Relaxed structures from a DFT study of an ordered monolayer of the phosphonic acid C12H27O3P (R-PO(OH)2 → RPO3H* + H*, R = dodecyl, H* on a surface anion) on bare rutile GeO2(110)

They can include metastable forms, forms that only their symmetry keeps from distorting, and reference structures, such as a clean host or a free molecule. Many lattices were held, and may come from another functional. Learned potentials proposed many of the starting structures, and made any amorphous part.

A slab (36 C, 32 Ge, 81 H, 73 O and 3 P atoms), relaxed in rev-vdW-DF2 with the first 48 atoms held:
225
Lattice="-9.6114 8.4022 0 -4.6508 -3.3609 0 0 0 48" pbc="T T F"
O -6.474 -0.84 1
O -4.149 0.84 1
O -10.117 4.201 1
O -7.792 5.882 1
Ge -5.311 0 2.066
Ge -2.986 1.681 2.066
Ge -11.28 3.361 2.066
Ge -8.954 5.041 2.066
O -4.167 -1.585 2.162
O -1.841 0.096 2.162
O -6.456 1.584 2.163
O -10.135 1.776 2.162
O -4.131 3.264 2.163
O -7.81 3.457 2.162
O -12.424 4.944 2.163
O -10.099 6.625 2.163
Ge -2.327 -1.681 2.459
Ge -0.002 0 2.459
Ge -8.296 1.68 2.459
Ge -5.97 3.361 2.459
O -6.474 -0.841 3.44
O -4.149 0.84 3.44
O -10.117 4.2 3.44
O -7.792 5.881 3.44
O -2.328 -1.681 4.256
O -0.002 0 4.256
O -8.296 1.68 4.256
O -5.971 3.361 4.256
Ge -6.475 -0.841 5.282
Ge -4.149 0.84 5.282
Ge -10.118 4.201 5.282
Ge -7.792 5.881 5.282
O -4.598 -0.989 5.391
O -2.272 0.692 5.391
O -6.026 0.988 5.39
O -10.566 2.372 5.391
O -3.701 2.668 5.39
O -8.241 4.053 5.391
O -11.995 4.349 5.39
O -9.669 6.029 5.39
Ge -3.49 -2.521 5.512
Ge -1.165 -0.841 5.512
Ge -7.133 2.52 5.512
Ge -4.808 4.201 5.512
O -2.328 -1.681 6.677
O -0.002 -0.001 6.677
O -8.296 1.68 6.677
O -5.971 3.36 6.677
O -6.462 -0.855 7.304
O -4.145 0.83 7.303
O -10.099 4.176 7.308
O -7.78 5.862 7.313
Ge -5.306 -0.014 8.53
Ge -2.977 1.671 8.52
O -4.097 3.218 8.548
Ge -11.275 3.357 8.532
O -12.385 4.899 8.547
Ge -8.953 5.033 8.541
O -10.068 6.569 8.549
O -4.187 -1.549 8.596
O -1.868 0.124 8.599
O -6.423 1.536 8.561
Ge -8.289 1.667 8.611
O -10.156 1.803 8.604
Ge -5.96 3.348 8.606
O -7.829 3.483 8.61
Ge -9.604 8.387 8.618
Ge -11.929 6.707 8.653
O -6.503 -0.821 9.783
O -4.156 0.866 9.768
O -10.127 4.196 9.788
O -7.788 5.889 9.788
O -8.253 1.603 10.524
O -5.91 3.3 10.518
O -9.561 8.331 10.476
O -11.89 6.656 10.565
O -4.588 -1.023 11.568
O -8.207 3.991 11.602
Ge -6.446 -0.88 11.732
O -2.262 0.678 11.69
Ge -4.118 0.788 11.677
O -10.539 2.329 11.721
Ge -7.1 2.486 11.708
Ge -10.085 4.156 11.743
Ge -4.778 4.159 11.727
Ge -7.771 5.843 11.723
O -5.991 0.979 11.764
O -3.689 2.618 11.844
O -11.945 4.29 11.833
Ge -13.108 5.813 11.777
O -9.637 5.979 11.751
Ge -10.708 7.555 11.77
O -2.333 -1.658 13.044
O -8.292 1.682 12.953
O -5.975 3.369 13.023
O -9.607 8.398 12.957
H -2.849 -0.913 13.472
H -6.487 4.089 13.499
O -4.057 0.444 13.614
O -7.716 5.506 13.647
O -6.336 -0.825 13.652
O -9.961 4.189 13.656
H -8.196 1.389 13.905
P -5.277 -0.047 14.468
P -8.874 4.884 14.522
H -9.996 6.933 14.743
O -5.982 1.167 15.142
H -4.345 -2.075 15.283
O -8.947 1.454 15.47
H -8.733 2.479 15.535
O -8.234 3.852 15.469
C -9.611 6.214 15.484
C -4.58 -1.1 15.744
H -5.352 1.792 15.729
H -2.445 -0.703 15.833
H -12.25 3.528 15.972
H -10.474 5.79 16.031
H -3.429 0.669 16.328
H -7.023 4.151 16.324
C -3.351 -0.428 16.4
C -8.605 6.898 16.433
H -5.391 -1.268 16.477
H -13.53 4.604 16.513
O -4.511 2.575 16.607
P -4.783 4.048 16.766
O -6.295 4.388 17.016
H -6.571 1.307 17.655
H -8.403 5.218 17.806
C -8.529 6.313 17.848
C -3.167 -0.785 17.874
H -1.119 -0.087 17.922
H -2.954 -1.865 17.983
H -11.092 3.424 18.049
H -8.789 2.54 18.062
C -8.676 1.448 18.207
H -4.114 -0.6 18.417
H -9.486 6.493 18.376
C -2.045 0.031 18.517
C -7.217 1.111 18.526
H -2.309 1.106 18.455
C -12.022 3.573 18.63
H -12.169 4.669 18.688
H -7.126 0.034 18.76
H -9.326 1.183 19.059
H -4.626 1.86 19.353
H -6.863 3.027 19.433
C -6.76 1.96 19.714
H -4.34 -3.078 19.971
C -1.76 -0.342 19.971
C -11.818 3.035 20.046
H -7.018 5.299 20.01
H -11.145 6.978 20.035
C -5.332 1.71 20.193
H -9.701 3.48 20.168
H -5.467 -1.827 20.501
H -5.219 0.654 20.509
H -2.673 -0.189 20.578
C -0.6 0.449 20.577
H -7.457 1.801 20.561
H -8.083 6.558 20.646
C -10.625 3.701 20.737
H -10.748 4.801 20.681
H -5.102 3.689 21.03
H -7.475 -0.778 21.104
C -4.975 2.637 21.356
C -3.567 2.459 21.917
C -0.31 0.099 22.036
H -12.471 5.659 22.026
H -9.74 7.411 22.124
H -5.711 2.494 22.173
C -10.425 3.305 22.2
H -3.444 1.421 22.286
H -10.328 2.205 22.285
H -8.288 3.668 22.28
H -3.928 -1.414 22.48
C -3.767 -2.502 22.613
H -1.209 0.302 22.649
H -8.012 1.116 22.664
H -9.278 5.077 22.669
H -11.329 3.573 22.78
C -9.202 3.982 22.824
H -5.754 0.006 22.862
C -7.908 0.081 23.045
C -6.519 -0.092 23.657
H -4.023 3.337 23.839
H -6.416 -1.123 24.05
C -13.124 5.61 24.091
H -11.009 6.074 24.098
H -12.981 4.521 24.234
C -9.032 3.701 24.317
H -6.323 1.939 24.368
H -6.921 4.198 24.408
H -2.438 -0.957 24.491
H -8.903 2.613 24.479
H -4.071 0.814 24.61
H -4.417 -2.531 24.675
C -11.92 6.359 24.661
C -6.226 0.911 24.771
H -9.963 3.976 24.848
H -8 5.544 24.774
C -7.859 4.457 24.94
C -4.845 0.747 25.401
H -7.001 0.821 25.558
H -4.753 -0.269 25.831
H -4.636 2.797 26.047
C -11.694 6.107 26.152
H -9.562 6.566 26.174
H -11.574 5.021 26.323
H -2.373 1.676 26.35
C -7.684 4.193 26.436
C -4.547 1.785 26.484
H -0.991 -0.458 26.585
H -7.471 3.119 26.592
H -5.613 4.879 26.552
H -2.992 -2.001 26.711
C -10.482 6.856 26.706
H -11.463 2.754 26.985
H -8.64 4.391 26.955
C -3.167 1.615 27.115
C -6.577 5.04 27.063
H -5.325 1.726 27.269
H -3.075 0.635 27.61
H -10.33 6.652 27.777
H -2.965 2.392 27.87
H -6.436 4.805 28.129

A slab (36 C, 32 Ge, 81 H, 73 O and 3 P atoms), relaxed in rev-vdW-DF2 with the first 48 atoms held:
225
Lattice="-9.6114 8.4022 0 -4.6508 -3.3609 0 0 0 48" pbc="T T F"
O -6.474 -0.84 1
O -4.149 0.84 1
O -10.117 4.201 1
O -7.792 5.882 1
Ge -5.311 0 2.066
Ge -2.986 1.681 2.066
Ge -11.28 3.361 2.066
Ge -8.954 5.041 2.066
O -4.167 -1.585 2.162
O -1.841 0.096 2.162
O -6.456 1.584 2.163
O -10.135 1.776 2.162
O -4.131 3.264 2.163
O -7.81 3.457 2.162
O -12.424 4.944 2.163
O -10.099 6.625 2.163
Ge -2.327 -1.681 2.459
Ge -0.002 0 2.459
Ge -8.296 1.68 2.459
Ge -5.97 3.361 2.459
O -6.474 -0.841 3.44
O -4.149 0.84 3.44
O -10.117 4.2 3.44
O -7.792 5.881 3.44
O -2.328 -1.681 4.256
O -0.002 0 4.256
O -8.296 1.68 4.256
O -5.971 3.361 4.256
Ge -6.475 -0.841 5.282
Ge -4.149 0.84 5.282
Ge -10.118 4.201 5.282
Ge -7.792 5.881 5.282
O -4.598 -0.989 5.391
O -2.272 0.692 5.391
O -6.026 0.988 5.39
O -10.566 2.372 5.391
O -3.701 2.668 5.39
O -8.241 4.053 5.391
O -11.995 4.349 5.39
O -9.669 6.029 5.39
Ge -3.49 -2.521 5.512
Ge -1.165 -0.841 5.512
Ge -7.133 2.52 5.512
Ge -4.808 4.201 5.512
O -2.328 -1.681 6.677
O -0.002 -0.001 6.677
O -8.296 1.68 6.677
O -5.971 3.36 6.677
O -6.462 -0.855 7.304
O -4.145 0.831 7.303
O -10.097 4.174 7.307
O -7.778 5.858 7.313
Ge -5.305 -0.015 8.53
Ge -2.977 1.67 8.519
O -4.096 3.216 8.547
Ge -11.274 3.356 8.531
O -12.384 4.898 8.546
Ge -8.953 5.032 8.54
O -10.067 6.568 8.548
O -4.186 -1.55 8.597
O -1.868 0.123 8.6
O -6.422 1.534 8.559
Ge -8.288 1.666 8.612
O -10.155 1.801 8.605
Ge -5.959 3.346 8.607
O -7.828 3.482 8.611
Ge -9.603 8.386 8.618
Ge -11.928 6.705 8.652
O -6.503 -0.821 9.783
O -4.157 0.866 9.769
O -10.127 4.195 9.787
O -7.787 5.887 9.788
O -8.251 1.599 10.524
O -5.907 3.296 10.517
O -9.559 8.327 10.476
O -11.887 6.652 10.565
O -4.585 -1.025 11.568
O -8.206 3.987 11.595
Ge -6.443 -0.883 11.733
O -2.26 0.675 11.69
Ge -4.116 0.786 11.678
O -10.538 2.325 11.716
Ge -7.098 2.483 11.706
Ge -10.083 4.151 11.743
Ge -4.776 4.155 11.728
Ge -7.769 5.838 11.721
O -5.99 0.976 11.765
O -3.686 2.616 11.847
O -11.944 4.285 11.834
Ge -13.105 5.81 11.777
O -9.634 5.975 11.755
Ge -10.705 7.552 11.77
O -2.331 -1.661 13.044
O -8.294 1.684 12.955
O -5.976 3.368 13.022
O -9.605 8.397 12.957
H -2.846 -0.916 13.472
H -6.489 4.09 13.496
O -4.054 0.444 13.612
O -7.71 5.489 13.645
O -6.331 -0.827 13.654
O -9.959 4.177 13.653
H -8.179 1.375 13.899
P -5.273 -0.046 14.469
P -8.872 4.871 14.52
H -9.986 6.923 14.727
O -5.982 1.168 15.14
H -4.338 -2.067 15.287
O -8.938 1.437 15.488
H -8.728 2.464 15.545
O -8.237 3.84 15.471
C -9.603 6.208 15.472
C -4.57 -1.09 15.746
H -5.359 1.787 15.739
H -2.429 -0.722 15.833
H -12.234 3.506 15.956
H -10.465 5.792 16.025
H -3.394 0.679 16.282
H -7.028 4.147 16.328
C -3.333 -0.416 16.387
C -8.591 6.896 16.413
H -5.374 -1.256 16.486
H -13.502 4.606 16.474
O -4.529 2.565 16.632
P -4.791 4.041 16.783
O -6.303 4.392 17.02
H -6.584 1.308 17.713
H -8.4 5.239 17.817
C -8.525 6.334 17.838
C -3.162 -0.731 17.872
H -1.102 -0.066 17.908
H -2.972 -1.812 18.015
H -11.089 3.451 18.04
H -8.812 2.532 18.087
C -8.698 1.44 18.233
H -4.108 -0.51 18.404
H -2.275 1.159 18.409
H -9.484 6.526 18.356
C -2.028 0.082 18.498
C -7.244 1.107 18.573
C -12.022 3.608 18.614
H -12.17 4.704 18.654
H -7.153 0.029 18.806
H -9.36 1.174 19.077
H -4.665 1.857 19.448
H -6.907 3.02 19.497
C -6.807 1.951 19.772
H -4.331 -3.003 19.965
C -1.753 -0.262 19.961
C -11.821 3.093 20.038
H -7.017 5.356 20.02
H -11.142 7.058 20.047
H -9.709 3.557 20.154
C -5.387 1.7 20.274
H -5.459 -1.741 20.467
C -5.246 -2.825 20.562
H -2.67 -0.095 20.558
H -5.279 0.642 20.584
H -7.517 1.786 20.608
H -8.09 6.621 20.633
C -10.634 3.774 20.723
H -10.765 4.873 20.66
H -5.163 3.672 21.127
H -7.544 -0.817 21.244
C -5.05 2.617 21.451
C -0.319 0.203 22.027
C -3.654 2.427 22.041
H -12.482 5.774 22.028
H -9.75 7.516 22.128
C -10.428 3.389 22.188
H -10.321 2.29 22.278
H -5.804 2.473 22.25
H -8.296 3.775 22.267
H -3.548 1.389 22.414
H -3.947 -1.306 22.489
C -3.782 -2.395 22.613
H -1.224 0.413 22.629
H -9.3 5.173 22.657
H -8.111 1.085 22.788
H -11.336 3.649 22.767
C -9.213 4.078 22.811
H -5.856 -0.024 23.014
C -8.011 0.05 23.173
C -6.629 -0.119 23.802
H -4.137 3.307 23.957
C -13.144 5.702 24.089
H -11.032 6.178 24.11
H -6.531 -1.148 24.2
H -12.995 4.612 24.218
C -9.041 3.796 24.303
H -6.926 4.275 24.4
H -2.469 -0.865 24.526
H -6.444 1.915 24.51
H -8.918 2.708 24.464
H -4.441 -2.452 24.672
C -11.945 6.448 24.675
H -4.189 0.804 24.753
H -9.971 4.075 24.835
H -7.994 5.633 24.758
C -6.344 0.888 24.915
C -7.864 4.545 24.928
C -4.961 0.729 25.545
H -7.119 0.795 25.701
H -4.864 -0.29 25.969
H -4.757 2.776 26.206
C -11.722 6.169 26.162
H -9.591 6.632 26.194
H -11.599 5.08 26.312
C -7.697 4.283 26.425
H -10.274 1.599 26.547
H -2.49 1.661 26.487
H -1.022 -0.403 26.637
C -4.664 1.76 26.634
H -7.493 3.208 26.585
H -3.021 -1.953 26.726
C -10.512 6.908 26.732
H -8.654 4.489 26.939
H -11.47 2.839 26.98
C -6.588 5.124 27.056
C -3.278 1.59 27.256
H -5.436 1.692 27.423
H -3.179 0.605 27.74
H -10.359 6.68 27.799
H -3.074 2.36 28.016
H -6.45 4.886 28.122

A slab (36 C, 32 Ge, 81 H, 73 O and 3 P atoms), relaxed in rev-vdW-DF2 with the first 48 atoms held:
225
Lattice="4.6508 3.3609 0 -7.286 10.0826 0 0 0 48" pbc="T T F"
O 0.502 4.201 1
O 2.828 5.882 1
O -3.141 9.242 1
O -0.815 10.923 1
Ge -0.66 3.361 2.066
Ge 1.665 5.041 2.066
Ge -4.303 8.402 2.066
Ge -1.978 10.083 2.066
O 0.484 1.776 2.162
O 2.809 3.457 2.162
O -1.805 4.944 2.163
O 0.52 6.625 2.163
O -3.159 6.818 2.162
O -0.833 8.498 2.162
O -5.448 9.986 2.163
O -3.123 11.666 2.163
Ge 2.324 1.68 2.459
Ge 4.649 3.361 2.459
Ge -1.319 6.722 2.459
Ge 1.006 8.402 2.459
O 0.502 4.2 3.44
O 2.827 5.881 3.44
O -3.141 9.242 3.44
O -0.816 10.922 3.44
O 2.323 1.68 4.256
O 4.649 3.361 4.256
O -1.32 6.722 4.256
O 1.006 8.402 4.256
Ge 0.502 4.2 5.282
Ge 2.827 5.881 5.282
Ge -3.141 9.242 5.282
Ge -0.816 10.922 5.282
O 0.053 2.372 5.391
O 2.378 4.053 5.391
O -1.375 4.349 5.39
O 0.95 6.029 5.39
O -3.59 7.413 5.391
O -1.264 9.094 5.391
O -5.018 9.39 5.39
O -2.693 11.07 5.39
Ge 1.161 0.84 5.512
Ge 3.486 2.52 5.512
Ge -2.482 5.881 5.512
Ge -0.157 7.562 5.512
O 2.323 1.68 6.677
O 4.649 3.36 6.677
O -1.32 6.721 6.677
O 1.006 8.402 6.677
O -1.805 2.504 7.302
O 0.509 4.188 7.308
O -5.455 7.549 7.311
O -3.13 9.218 7.304
Ge -0.656 3.35 8.532
Ge 1.678 5.037 8.518
O 0.559 6.576 8.54
Ge -4.295 8.395 8.538
Ge -1.98 10.07 8.524
O -3.09 11.615 8.541
O 0.468 1.81 8.608
O 2.785 3.488 8.595
O -1.772 4.892 8.559
Ge -1.309 6.709 8.61
O -3.183 6.842 8.61
Ge 1.013 8.384 8.633
O -0.853 8.528 8.598
O -5.41 9.939 8.56
Ge -4.948 11.75 8.639
Ge -2.629 13.429 8.614
O 0.506 4.227 9.776
O 2.811 5.892 9.785
O -3.142 9.257 9.787
O -0.836 10.921 9.781
O -1.255 6.653 10.492
O 1.037 8.317 10.546
O -2.596 13.37 10.488
O -4.892 11.715 10.553
O 0.082 2.344 11.58
O -3.565 7.377 11.583
Ge -1.777 2.485 11.743
O 2.417 4.038 11.719
Ge 0.548 4.161 11.67
Ge -2.45 5.873 11.718
O -1.261 9.049 11.727
Ge -6.12 10.884 11.723
Ge -0.791 10.867 11.688
O -1.339 4.319 11.769
Ge -0.163 7.492 11.777
Ge -3.126 9.195 11.759
O -4.999 9.346 11.752
O -2.657 11.011 11.849
Ge -3.719 12.589 11.795
O 0.998 5.98 11.87
O 2.334 1.696 13.028
O -1.344 6.695 12.979
O 1.005 8.397 13.013
O -7.24 10.104 12.966
H 1.827 2.408 13.511
O 0.631 3.834 13.618
O -5.165 7.333 13.625
H 0.507 9.072 13.553
O -1.603 2.539 13.717
O -3.262 9.068 13.698
H -1.305 5.599 14.033
H -6.328 9.699 14.124
P -0.648 3.533 14.462
P -4.492 8.48 14.451
O -1.397 4.874 14.762
O -5.59 9.531 14.834
H -0.895 7.574 14.873
H 1.576 6.055 14.974
O -0.267 7.943 15.539
H 1.915 3.39 15.694
H -3.2 7.033 15.839
O 1.222 5.852 15.874
H 1.639 1.663 16.01
C -3.942 7.831 16.023
C -0.176 2.876 16.076
H -0.74 1.943 16.239
C 1.34 2.681 16.313
H -4.83 7.35 16.473
H -2.446 9.32 16.487
P 0.263 6.886 16.642
H -0.565 3.633 16.781
C -3.364 8.914 16.948
H -4.078 9.752 17.031
H -2.503 4.929 17.151
H 3.795 3.241 17.289
O -0.79 6.143 17.372
C 1.292 7.882 17.712
C 1.7 2.944 17.779
H 1.4 3.98 18.022
H 0.686 8.743 18.043
H -3.834 11.769 18.048
C 3.191 2.76 18.085
H -2.527 7.378 18.211
C -3.037 8.348 18.334
H 1.101 2.289 18.442
H -1.245 9.525 18.525
H 2.203 6.113 18.604
C 1.763 7.072 18.936
H -3.977 8.159 18.89
H -6.223 10.159 19.003
C -2.125 9.265 19.146
H -0.938 4.609 19.154
C 3.587 3.35 19.441
H 3.378 4.437 19.425
H -2.636 10.224 19.354
H 0.888 6.806 19.558
C -1.852 4.479 19.759
C -6.887 9.853 19.838
H -2.219 5.507 19.94
H -2.049 12.136 19.99
H 2.932 2.933 20.231
H -1.27 7.62 20.252
H -4.311 6.142 20.463
C -1.644 8.642 20.457
H -4.358 10.549 20.808
H 0.678 1.624 20.917
H -1.28 2.76 20.963
C -1.496 3.837 21.098
H 0.597 4.38 21.074
H -2.5 8.523 21.148
C -0.539 9.452 21.135
C -6.504 10.62 21.105
H -0.875 10.499 21.265
C -5.09 10.337 21.614
C -0.285 4.525 21.732
H -2.361 3.885 21.786
H -0.463 5.619 21.752
H -4.987 9.258 21.84
H 0.055 0.3 21.908
H 0.169 7.828 22.377
H -2.71 6.234 22.458
C -0.11 8.894 22.491
H 2.478 2.151 22.613
H -2.583 11.034 22.623
C -4.732 11.155 22.855
H 2.153 4.565 23.045
H 0.209 2.956 23.144
C 0.052 4.051 23.144
C -3.596 6.298 23.119
H -3.852 7.375 23.171
H -0.974 8.906 23.182
C -3.339 10.867 23.415
H -5.487 10.968 23.644
C 1.287 4.746 23.715
H 1.128 5.843 23.702
H -3.264 9.796 23.689
H -0.814 4.23 23.809
H -3.073 12.796 24.343
H -2.949 4.73 24.462
C -3.226 5.802 24.517
H -1.193 6.551 24.508
H -5.475 8.276 24.471
C -2.999 11.73 24.631
H -0.913 1.452 24.96
H 1.78 3.206 25.148
C 1.644 4.304 25.133
H -4.118 5.848 25.169
C -2.086 6.588 25.163
H -2.37 7.658 25.226
C -1.616 11.455 25.217
H -3.769 11.573 25.41
H -1.526 10.406 25.548
H -1.896 2.713 25.703
C 2.905 4.977 25.673
H 0.795 4.511 25.81
H -6.061 8.739 26.088
H -1.437 5.013 26.492
C -1.711 6.084 26.557
H 0.342 6.826 26.558
H 0.784 1.484 26.771
H 3.404 3.38 27.046
C 3.326 4.485 27.057
H -2.6 6.128 27.212
C -0.562 6.87 27.188
H -0.829 7.934 27.305
C 0.006 1.716 27.524
H -0.072 2.819 27.544
H 2.534 4.726 27.793
H -0.298 6.48 28.184
C 0.45 1.205 28.893
H -6.71 10.192 28.886
H 1.408 1.651 29.201
H -0.296 1.446 29.667

A slab (24 C, 24 Ge, 54 H, 54 O and 2 P atoms), relaxed in rev-vdW-DF2 with the first 36 atoms held:
158
Lattice="-8.2938 1.6804 0 1.3176 -6.7217 0 0 0 48" pbc="T T F"
O -0.506 -4.201 1
O -6.474 -0.84 1
O -4.149 0.84 1
Ge -1.668 -5.041 2.066
Ge 0.657 -3.361 2.066
Ge -5.311 0 2.066
O -5.138 -5.138 2.163
O -2.813 -3.458 2.163
O -6.492 -3.265 2.162
O -0.488 -1.777 2.163
O -4.167 -1.585 2.162
O -1.841 0.096 2.162
Ge -4.652 -3.361 2.459
Ge -2.327 -1.681 2.459
Ge -0.002 0 2.459
O -0.506 -4.202 3.44
O -6.474 -0.841 3.44
O -4.149 0.84 3.44
O -4.653 -3.361 4.256
O -2.328 -1.681 4.256
O -0.002 0 4.256
Ge -0.506 -4.202 5.282
Ge -6.475 -0.841 5.282
Ge -4.149 0.84 5.282
O -0.955 -6.03 5.391
O -2.383 -4.053 5.39
O -6.923 -2.669 5.391
O -0.058 -2.373 5.39
O -4.598 -0.989 5.391
O -6.026 0.988 5.39
Ge -5.816 -4.201 5.512
Ge -3.49 -2.521 5.512
Ge -1.165 -0.841 5.512
O -4.653 -3.361 6.677
O -2.328 -1.681 6.677
O -0.002 -0.001 6.677
O -0.495 -4.217 7.303
O -6.46 -0.86 7.308
O -4.136 0.82 7.304
Ge -1.662 -5.049 8.527
O -2.78 -3.51 8.546
Ge 0.661 -3.37 8.526
O -0.447 -1.827 8.537
Ge -5.304 -0.011 8.524
O -5.104 -5.189 8.556
Ge -4.642 -3.378 8.627
O -6.513 -3.237 8.611
Ge -2.315 -1.694 8.615
O -4.191 -1.558 8.605
O -1.863 0.129 8.593
Ge -8.288 1.664 8.632
O -2.851 -5.867 9.778
O -0.51 -4.187 9.776
O -6.481 -0.826 9.787
O -4.608 -3.434 10.539
O -2.267 -1.744 10.486
O -8.25 1.581 10.532
O -0.938 -6.069 11.62
O -6.898 -2.73 11.648
Ge -0.463 -4.26 11.711
O -2.354 -4.087 11.743
Ge -3.443 -2.53 11.726
O -4.566 -0.998 11.66
Ge -6.438 -0.897 11.703
Ge -4.11 0.813 11.706
Ge -5.808 -4.27 11.753
O -0.002 -2.442 11.831
Ge -1.169 -0.9 11.791
O -5.985 0.938 11.881
O -4.675 -3.36 13.013
O -2.353 -1.701 12.957
O -0.033 -0.01 12.995
H -5.193 -2.629 13.474
O -6.172 -1.216 13.625
O -2.625 -5.767 13.718
O -0.443 -4.436 13.655
H -8.12 0.981 13.863
H -2.309 -2.622 14.121
P -1.719 -4.723 14.475
O -2.454 -3.387 14.82
O 0.223 -1.614 14.811
H -4.997 0.595 14.769
P -6.739 -0.64 14.962
O -5.653 0.363 15.519
H -7.154 -2.871 15.565
H -2.532 -0.782 15.678
H -1.01 0.08 15.863
H -4.624 -2.415 16.009
C -1.444 -5.391 16.122
C -6.773 -2.003 16.129
C -2.03 0.002 16.27
H -2.463 -5.456 16.547
H -0.936 -4.59 16.683
C -5.42 -2.329 16.773
H -5.618 -4.478 16.856
H -7.51 -1.757 16.909
H -1.399 -2.464 17.359
H -5.126 -1.497 17.438
C -5.501 -3.636 17.563
H -0.033 -1.365 17.593
C -1.956 -0.418 17.744
H -3.361 -3.801 17.845
C -1.04 -1.617 17.976
H -2.975 -0.64 18.118
H -6.409 -3.626 18.198
H -0.271 -6.287 18.348
H -5.637 0.684 18.392
C -4.284 -3.879 18.451
H -0.272 -4.067 19.039
C -4.329 -5.234 19.155
H -4.22 -3.074 19.21
H -7.244 -1.226 19.257
C -0.928 -2.045 19.439
H -2.215 -5.33 19.615
C 0.055 -3.199 19.647
H -5.293 -5.332 19.693
H -1.924 -2.334 19.824
C -3.183 -5.447 20.141
H -0.602 -1.18 20.05
H -4.505 -0.887 20.063
H 0.856 -5.658 20.664
C -4.543 -0.087 20.83
H -3.211 -4.649 20.909
H -6.115 -2.823 20.887
C 0.201 -3.644 21.101
C -7.107 -3.119 21.282
H -5.516 -0.206 21.345
H -2.437 -0.171 21.32
H -0.789 -3.94 21.498
H 0.532 -2.783 21.715
H -3.394 -2.456 21.743
C -3.41 -0.297 21.834
H -7.629 1.133 22.31
H -4.988 -4.437 22.535
C -3.452 -1.663 22.515
H -3.453 0.497 22.604
C -6.962 -3.57 22.735
C -5.983 -4.727 22.925
H -4.432 -1.794 23.012
H -1.355 -1.726 23.042
H 0.339 -5.541 23.13
H -2.309 -4.025 23.398
H -6.631 -2.712 23.352
C -2.335 -1.873 23.536
H -6.468 -0.471 23.966
C -2.369 -3.254 24.19
H -2.404 -1.093 24.32
H -5.16 0.7 24.251
C -5.848 -5.17 24.383
C -6.174 0.405 24.57
H -3.35 -3.398 24.68
H -0.259 -3.361 24.732
H -8.159 1.251 24.763
H -5.538 -4.304 24.997
C -1.249 -3.474 25.204
H -1.294 -4.482 25.647
H -6.116 0.08 25.621
H -1.311 -2.744 26.027
